DFT results

## strontium gallium sulfide SrGa₄S₇ (#15)
HSE06 hybrid DFT results
average distance between Ga and its 4 nearest neighbours: 2.284 angstrom

## AlGaP2 (Pmn21)
r2SCAN meta-GGA results
average distance between Ga and its 4 nearest neighbours: 2.371 angstrom

## indium gallium bismuth sulfide In₃GaBi₄S₄ (#1)
r²SCAN+D3(BJ) results
average distance between Ga and its 4 nearest neighbours: 2.464 angstrom

## AlGaP₂Te₆Se₂ (#1)
HSE06 hybrid DFT results
average distance between Ga and its 4 nearest neighbours: 2.592 angstrom

## ordered In₀.₅Ga₀.₅Se (#15)
HSE06 hybrid DFT results
average distance between Ga and its 4 nearest neighbours: 2.429 angstrom

## InGaAl2P2Sb2 (Pm)
HSE06 hybrid DFT results
average distance between Ga and its 4 nearest neighbours: 2.568 angstrom
average distance between In and its 4 nearest neighbours: 2.669 angstrom

## InAl₅GaP₄Sb₃ (#8)
HSE06 hybrid DFT results
average distance between Ga and its 4 nearest neighbours: 2.491 angstrom
average distance between Al and its 4 nearest neighbours: 2.507 angstrom

## AlGa4N3O3 (Pmm2)
r2SCAN meta-GGA results
average distance between Ga and its 4 nearest neighbours: 1.901 angstrom

## ordered In₀.₅Ga₀.₅Te (#8)
HSE06 hybrid DFT results
average distance between Ga and its 4 nearest neighbours: 2.642 angstrom

## copper indium gallium telluride Cu₃In₂GaTe₆ (#8)
DFT (PBEsol) results
average distance between Ga and its 4 nearest neighbours: 2.673 angstrom
average distance between In and its 4 nearest neighbours: 2.830 angstrom

## monoclinic gallium(III) oxide
r2SCAN meta-GGA results
average distance between Ga and its 4 nearest neighbours: 1.908 angstrom

## InScGaAl₂N₅ (#8)
HSE06 hybrid DFT results
average distance between Ga and its 4 nearest neighbours: 1.973 angstrom
average distance between Sc and its 4 nearest neighbours: 2.078 angstrom